crystal  space group  theory  remark  formation energy from the elements [eV atom⁻¹]
ZrPtSe4  P2/m  PET-MAD-S 1.6 (machine-learned potential)  doubtful: it includes the strain energy of another functional's geometry  -0.91
Cr3PdSi6  C2/m  PBE  -  -0.07